First-principles data

| Crystal | Symmetry | Method | Remark | top zone-centre optical mode [1/cm] |
|---|---|---|---|---|
| cubic Ag1 Cl6 I1 | Fm-3m | SevenNet-0 (machine-learned potential) | without LO-TO splitting | 261 |
| rhombohedral S2 Sn1 Zn1 | R3m | rev-vdW-DF2 | without LO-TO splitting | 340 |